Simulation summary

According to r2SCAN, calcium carbonate (R32, #155) has a magnetic moment per atom of 0.0 μ_B/atom.
According to r2SCAN+rVV10, Ir1 Na1 S2 (R-3m, #166) has a magnetic moment per atom of 0.0 μ_B/atom.
According to r2SCAN+rVV10, Sc3Hg3CN (P3m1) has a magnetic moment per atom of 0.0 μ_B/atom.
At the r2SCAN+rVV10 level, Janus SnSeS (P3m1) shows a magnetic moment per atom of 0.0 μ_B/atom.
According to r2SCAN, B3 Nb2 (Cmcm, #63) has a magnetic moment per atom of 0.0 μ_B/atom.
At the r2SCAN+rVV10 level, F1 In1 N2 Zn2 (I-4m2, #119) shows a magnetic moment per atom of 0.0 μ_B/atom.
According to PBEsol, As1 K1 P2 Zn4 (R-3m, #166) has a magnetic moment per atom of 0.0 μ_B/atom.
At the PBEsol level, Au1 Ra1 (Cmcm, #63) shows a magnetic moment per atom of 0.0 μ_B/atom.
According to r2SCAN, Mg3Pd2AuH3 (P-4m2) has a magnetic moment per atom of 0.0 μ_B/atom.
According to r2SCAN, Ac1 Ga2 La1 O6 (R32, #155) has a magnetic moment per atom of 0.0 μ_B/atom.
According to r2SCAN+rVV10, Au5 K1 (P6/mmm, #191) has a magnetic moment per atom of 0.0 μ_B/atom.
At the HSE06 level, strontium tungstate (P4/nbm, #125) shows a magnetic moment per atom of 0.0 μ_B/atom.
According to r2SCAN, Cu1 In2 Li1 S4 (I-4, #82) has a magnetic moment per atom of 0.0 μ_B/atom.
According to r2SCAN, Na1 Sr4 (P6<sub>3</sub>/mmc, #194) has a magnetic moment per atom of 0.0 μ_B/atom.
At the r2SCAN level, Ca4Bi3Sb (Pm-3m) shows a magnetic moment per atom of 0.0 μ_B/atom.
At the r2SCAN level, Ba1 P1 Sn1 (P4/nmm, #129) shows a magnetic moment per atom of 0.0 μ_B/atom.
According to r2SCAN+rVV10, Ca3 Se5 Sn2 (R-3m, #166) has a magnetic moment per atom of 0.0 μ_B/atom.
According to r2SCAN, Ba3ZrTi2O9 (Cm) has a magnetic moment per atom of 0.0 μ_B/atom.
According to r2SCAN+rVV10, CaZrNi2Bi2 (I-42d) has a magnetic moment per atom of 0.0 μ_B/atom.
At the r2SCAN+U level, F4 Li3 Ni1 (I4/mmm, #139) shows a magnetic moment per atom of 0.0 μ_B/atom.
At the r2SCAN level, Co1 Ga5 Lu1 (P4/mmm, #123) shows a magnetic moment per atom of 0.0 μ_B/atom.
According to r2SCAN+rVV10, Tl2MoO4 (P212121) has a magnetic moment per atom of 0.0 μ_B/atom.
According to r2SCAN, Na1 P1 Zn1 (P-6m2, #187) has a magnetic moment per atom of 0.0 μ_B/atom.
At the r2SCAN+rVV10 level, Cs2 Ge1 Pt1 (Cmcm, #63) shows a magnetic moment per atom of 0.0 μ_B/atom.